Simulation summary

[DFT-HSE06] O vacancy in the vicinity of the a-Al2O3/a-ZrO2 interface, interface 1, depth 5.2 Å into a-Al2O3, 3 aluminum neighbors (remark: one site in one model): total spin magnetization in charge state 0 = 0.00 Bohr magnetons, shortest distance between Al atoms on opposite sides of the vacancy, charge state 0 = 2.86 angstrom
[DFT-HSE06] a C dangling bond (backed by three C, a C on a Si site of the top layer) with added Br near the interface of SiO2 on the polar faces of 4H-SiC (model 4), 1.1 Å into the 4H-SiC from interface 1, the Si face, (0001), of 4H-SiC against SiO2 (remark: one site in one model; its depth differs with its charge): total spin magnetization in charge state 0 = 0.00 Bohr magnetons, length of the shortest bond formed by the Br atom, with C, charge state 0 = 1.955 angstrom, IAO charge of the Br atom, charge state 0 = 0.03 e
[DFT-HSE06] interstitial O near the a-HfO2/a-SiO2 interface, z = 4.0 Å into a-SiO2 (z = 0 at interface 1), nearest bonded atoms 2 O at q = +2 and 3 Hf at q = -2 (remark: one site in one model; its depth differs with its charge): total spin magnetization in charge state +1 = 1 Bohr magnetons, shortest interatomic distance from the O atom to a bonded neighbor, O, charge state +1 = 1.325 angstrom, IAO charge of the O atom, charge state +1 = -0.07 e, largest Hirshfeld-projected spin on any one atom, an O atom, charge state +1 = 0.76 Bohr magnetons
[HSE06+D3(BJ)] near-interface W vacancy in the amorphous HfO2/monolayer WSe2 stack, 3.2 Å inside the 1L-WSe2 from interface 1, site with 6 bonds to Se (remark: one site in one model; the carrier is trapped on other atoms nearby): total spin magnetization in charge state -3 = 3 Bohr magnetons, shortest distance between Se atoms on opposite sides of the vacancy, charge state -3 = 3.16 angstrom, largest Hirshfeld-projected spin on any one atom, an W atom, charge state -3 = 0.49 Bohr magnetons